r2SCAN, from the Fermi surface run on Y3Zn4Te (space group R-3m) finished: mean plasma energy ħω_p = 3.05 eV
r2SCAN, from the Fermi surface run on NaMo6Se2S6 (space group R-3) finished: mean plasma energy ħω_p = 1.44 eV
PBE, from the Fermi surface run on WGa2Ge (space group P42/mnm) finished: mean plasma energy ħω_p = 2.58 eV
r2SCAN, from the Fermi surface run on SrIrB (space group Cmce) finished: mean plasma energy ħω_p = 2.47 eV
r2SCAN+rVV10, from the Fermi surface run on InTa2S4 (space group P3m1) finished: mean plasma energy ħω_p = 3.80 eV
PBEsol, from the Fermi surface run on La4Ac2B2N7 (space group C2/m) finished: mean plasma energy ħω_p = 1.43 eV
PBEsol, from the Fermi surface run on Sr3Ge2N2 (space group P2_1/m) finished: mean plasma energy ħω_p = 2.26 eV
r2SCAN+rVV10, from the Fermi surface run on KCu4As2 (space group R-3m) finished: mean plasma energy ħω_p = 4.05 eV
r2SCAN, from the Fermi surface run on La2CCl (space group P6_3/mmc) finished: mean plasma energy ħω_p = 3.31 eV
r2SCAN, from the Fermi surface run on LiMnSe2 (space group P4/mmm) finished: mean plasma energy ħω_p = 4.01 eV
r2SCAN, from the Fermi surface run on Y5In2As (space group Ama2) finished: mean plasma energy ħω_p = 0.87 eV
r2SCAN, from the Fermi surface run on YRuSi (space group Pnma) finished: mean plasma energy ħω_p = 2.97 eV
r2SCAN+rVV10, from the Fermi surface run on SrHg3 (space group P63/mmc) finished: mean plasma energy ħω_p = 5.19 eV
r2SCAN, from the Fermi surface run on manganese gallium nitride (Mn3GaN) (space group Pm-3m) finished: mean plasma energy ħω_p = 4.47 eV
r2SCAN, from the Fermi surface run on Ti2CN (space group I4_1/amd) finished: mean plasma energy ħω_p = 5.53 eV
PBE, from the Fermi surface run on KZrS2 (space group P6_3/mmc) finished: mean plasma energy ħω_p = 1.78 eV
r2SCAN, from the Fermi surface run on NbRh2B2 (space group P4/mbm) finished: mean plasma energy ħω_p = 4.17 eV
r2SCAN+D4, from the Fermi surface run on PtTa2Se6 (space group C2/m) finished: mean plasma energy ħω_p = 2.04 eV
r2SCAN, from the Fermi surface run on niobium tin carbide MAX phase finished: mean plasma energy ħω_p = 5.42 eV
r2SCAN+rVV10, from the Fermi surface run on K2PdAs (space group Cmcm) finished: mean plasma energy ħω_p = 2.05 eV
PBE, from the Fermi surface run on Y3Os2Ge3 (space group Cmcm) finished: mean plasma energy ħω_p = 2.05 eV
r2SCAN, from the Fermi surface run on AuThN (space group P4/nmm) finished: mean plasma energy ħω_p = 4.28 eV
r2SCAN, from the Fermi surface run on Co3RhGe4 (space group R3) finished: mean plasma energy ħω_p = 1.07 eV
r2SCAN, from the Fermi surface run on CsPt3TlPb3 (space group R-3m) finished: mean plasma energy ħω_p = 2.72 eV
r2SCAN+rVV10, from the Fermi surface run on CsZr3RuSb3 (space group P6_3/m) finished: mean plasma energy ħω_p = 2.17 eV
r2SCAN, from the Fermi surface run on Sc5Pt2Bi (space group I4/mcm) finished: mean plasma energy ħω_p = 1.80 eV
r2SCAN, from the Fermi surface run on Chevrel LiMo6Se8 finished: mean plasma energy ħω_p = 1.32 eV
r2SCAN, from the Fermi surface run on HfTaB2P (space group P3m1) finished: mean plasma energy ħω_p = 2.23 eV
r2SCAN, from the Fermi surface run on BaThIr2N2 (space group P-4m2) finished: mean plasma energy ħω_p = 4.43 eV
r2SCAN+D4, from the Fermi surface run on Ta2BSe2 (space group R-3m) finished: mean plasma energy ħω_p = 3.96 eV
r2SCAN+rVV10, from the Fermi surface run on Nb2PTe2 (space group R-3m) finished: mean plasma energy ħω_p = 3.44 eV
r2SCAN, from the Fermi surface run on SrPdP (space group P6_3/mmc) finished: mean plasma energy ħω_p = 4.87 eV